Simulation summary

As measured, TiO2 (phase not stated) has a Poisson's ratio of 0.27 and a longitudinal speed of sound of 9.15 km/s (298 K). As measured, TiO2 (rutile, P42/mnm) has a shear modulus of 112.04 GPa (single crystal, 298 K, Hill average from single-crystal constants, ultrasonic pulse), a Young's modulus of 293 GPa and a transverse speed of sound of 5.04 km/s (isotropic polycrystalline average).
Q: What does PBEsol give for TiO2-II (space group #60)?
A: The shear modulus (Hill average) is 88.26 GPa, the Young's modulus (Hill average) is 233.9 GPa, the Poisson's ratio (Hill average) is 0.325, the longitudinal speed of sound in a polycrystal is 8.845 km/s and the transverse speed of sound in a polycrystal is 4.505 km/s.